Formula, Space group, Theory, Remark, Formation energy [eV per atom]
BaLu2O4, "Fd-3m, No. 227", AM05, -, -3.3
WMoRu5Ag, "Amm2, No. 38", HSE06, doubtful: it includes the strain energy of another functional's geometry, 0.1
NiPdGaAl, "F-43m, No. 216", HSE06, doubtful: it includes the strain energy of another functional's geometry, -0.7
ScYInGa, "P4mm, No. 99", HSE06, doubtful: it includes the strain energy of another functional's geometry, -0.6
YNi2In, "R-3m, No. 166", r²SCAN, -, -0.4
Mg3Hg3Se5Te, "P3m1, No. 156", PET-OMAD-S (machine-learned potential), -, -0.7
La2Lu4CuAg, "I4mm, No. 107", r²SCAN, -, -0.1
Zr4PN3, Pm-3m, PBEsol, -, -1.5
MnCo3B2, "Fmm2, No. 42", SevenNet-0 (machine-learned potential), -, -0.3
SrCuSn, "P6_3/mmc, No. 194", r²SCAN, -, -0.4
W4NiGaC2, "P-6m2, No. 187", PBEsol, -, 0.1
SrSnSSe, "P4/mmm, No. 123", HSE06, -, -1.3
Co6Zn3SiGe2, "Cmmm, No. 65", PBEsol, doubtful: it relaxed to a cell whose proportions differ from the given one's by over 8%, -0.3
RuPdNi2, "P4/mmm, No. 123", r2SCAN+rVV10, "doubtful: a missing or small moment may come from starting with too little spin, or none", 0.3
In5N3Sb2, "R-3m, No. 166", PBEsol, -, 0.2
TiIr2Al, I4/mmm, r²SCAN, -, -1.1